{"formula": "BiGa2AlSe6", "sg": "C2/c", "xc": "r2SCAN+rVV10 shifted to the HSE06 gap", "n∞": 2.65, "high-frequency relative permittivity": 7.04, "n(589 nm)": 2.94, "static electronic birefringence": 0.240, "birefringence value (Δn) at λ = 589 nm": 0.392, "direct absorption edge (α = 1 μm⁻¹) [eV]": 2.37}
{"formula": "monoclinic antimony pentafluoride (SbF5)", "sg": "No. 15", "xc": "r2SCAN+rVV10 shifted to the HSE06 gap", "n∞": 1.49, "high-frequency relative permittivity": 2.22, "n(589 nm)": 1.50, "static electronic birefringence": 0.027, "birefringence value (Δn) at λ = 589 nm": 0.029, "Abbe number (νd)": 72}
{"formula": "triclinic C11H10ClNO2S", "sg": "No. 2", "xc": "r2SCAN+rVV10 shifted to the HSE06 gap", "n∞": 1.75, "high-frequency relative permittivity": 3.07, "n(589 nm)": 1.79, "static electronic birefringence": 0.324, "birefringence value (Δn) at λ = 589 nm": 0.357, "Abbe number (νd)": 27}
{"formula": "CsK2TeCl", "sg": "Cmcm", "xc": "r2SCAN+rVV10 shifted to the HSE06 gap", "n∞": 1.79, "high-frequency relative permittivity": 3.20, "n(589 nm)": 1.88, "static electronic birefringence": 0.031, "birefringence value (Δn) at λ = 589 nm": 0.039, "direct absorption edge (α = 1 μm⁻¹) [eV]": 2.92}